According to DFT-r2SCAN, the (111) face of CuPSe in Pnma, #62 has a surface energy of 0.45 J/m².
According to DFT-r2SCAN, the (0001) face of Sc4ZnN3 in P63/mmc, #194 has a surface energy of 1.32 J/m².
At the DFT-r2SCAN level, the (11-22) face of Pt5Pr in P6/mmm, #191 shows a surface energy of 1.89 J/m².
According to DFT-r2SCAN, the (100) surface of gamma-Nb4N3 in I4/mmm has a surface energy of 1.76 J/m².
At the DFT-r2SCAN level, the (01-1) surface of Ti2Ta4Nb5 in P-1 shows a surface energy of 2.53 J/m².
At the DFT-r2SCAN level, the (11-3) surface of Lu7Bi8AlO32 in C2 (remark: may be polar) shows a surface energy of 1.08 J/m².
According to DFT-r2SCAN, the (0001) face of Zr2Si (dizirconium silicide) in P-62m, #189 has a surface energy of 1.91 J/m².
At the DFT-r2SCAN level, the (10-12) face of Fe3Sc2Si in P63/mmc, #194 shows a surface energy of 2.01 J/m².
According to DFT-r2SCAN, the (111) face of MnP-type iridium monosilicide in Pnma, #62 has a surface energy of 2.06 J/m².
At the r2SCAN+rVV10 level, the (21-30) face of LiCl (lithium chloride) in P63mc, #186 shows a surface energy of 0.34 J/m².
According to DFT-r2SCAN, the (20-23) surface of Nb2Ni3Ga in P63/mmc has a surface energy of 2.42 J/m².
At the DFT-r2SCAN level, the (10-14) surface of HfNi6Si4 in R-3m shows a surface energy of 2.05 J/m².